orthorhombic Ga$_{8}$Rh$_{3}$Ho$_{3}$ in Immm by r²SCAN → reflectance trough wavelength 480 nm, R at the reflectance dip 48 %
monoclinic MnNiAc$_{2}$O$_{6}$ in C2/m by r2SCAN+U → dE_g/dP 7.9 meV/GPa, calculated volume deformation potential of the band gap a$_{V}$ -1.34 eV, calculated a$_{V}$ (lowest direct gap) -5.83 eV, d ln μ/d ln V of the magnetic moment μ 0.22, bulk modulus of elasticity 169 GPa
tetragonal SnBaLi$_{2}$S$_{4}$ in I$\bar{4}$2m by r²SCAN → E$_{hull}$ 0.0 meV/atom, energy of cohesion 3.99 eV/atom, mass per unit volume 3.45 g cm⁻³, E$_{form}$ (SOC) -1.453 eV/atom; vs experiment: density 3.52 g/cm³ (tetragonal, calculated from X-ray cell)
CuAu2InTe4 in I-42m by r2SCAN+rVV10 → 3d orbital population per Cu atom (occupied states) 9.7, occupied Cu 3d band centre relative to E$_{F}$ -2.65 eV, 5d orbital population per Au atom (occupied states) 9.7, occupied Au 5d band centre relative to E$_{F}$ -4.18 eV, 5s orbital population per In atom (occupied states) 1.2, occupied In 5s band centre relative to E$_{F}$ -6.09 eV
orthorhombic GaNi$_{2}$Sc$_{2}$ in Cmmm by r²SCAN → 3d orbital population per Sc atom (occupied states) 1.9, occupied Sc 3d band centre relative to E$_{F}$ -2.16 eV, 3d orbital population per Ni atom (occupied states) 8.9, occupied Ni 3d band centre relative to E$_{F}$ -2.10 eV, 4s orbital population per Ga atom (occupied states) 1.3, occupied Ga 4s band centre relative to E$_{F}$ -6.50 eV
orthorhombic AgMg$_{2}$Ca$_{3}$ in Cmmm by r²SCAN → unscreened Drude plasma frequency ħω_p 4.84 eV, lowest bare plasma energy over all polarisations 4.51 eV, lowest plasmon energy 9.65 eV, negative of the ratio of the real to the imaginary part of the permittivity at 633 nm 1.0, solar energy absorption of an opaque layer 29 %, visible light transmission (VLT) through a 10 nm film 48 %
monoclinic GeBrF in P2$_{1}$/m by r2SCAN+rVV10 → mean Bader basin volume V$_{Bader}$ of Ge 19.4 Å3, mean Bader basin volume V$_{Bader}$ of Br 34.3 Å3, mean Bader basin volume V$_{Bader}$ of F 15.1 Å3
triclinic C$_{13}$H$_{14}$ClN$_{3}$O$_{3}$ in P$\bar{1}$ by r2SCAN+rVV10 → 2p orbital population per N atom (occupied states) 3.4, occupied N 2p band centre relative to the VBM -4.65 eV, 3p orbital population per Cl atom (occupied states) 5.0, occupied Cl 3p band centre relative to the VBM -3.27 eV
Li3Y3MnS8 in R-3m by r²SCAN → E$_{hull}$ 48 meV/atom, energy of cohesion 4.74 eV/atom, mass per unit volume 3.21 g cm⁻³
triclinic PuPbAg$_{2}$Br$_{8}$ in P$\bar{1}$ by r2SCAN+rVV10 shifted to the HSE06 gap → refractive index in the long-wavelength limit 2.31, high-frequency relative permittivity 5.35, real part of the complex refractive index at 589 nm 2.15, long-wavelength Δn 0.378, birefringence at a wavelength of 589 nm 0.190, direct optical absorption onset E$_{onset}$ at 1 μm⁻¹ 0.95 eV
Ti2AlN in P63/mmc by r²SCAN → average QTAIM charge of Ti 1.37 e, average QTAIM charge of Al -0.85 e, average QTAIM charge of N -1.88 e
tetragonal Cu$_{3}$Ca$_{2}$O$_{4}$Br$_{2}$ in I4/mmm by r²SCAN → volume 16.8 Å³ per atom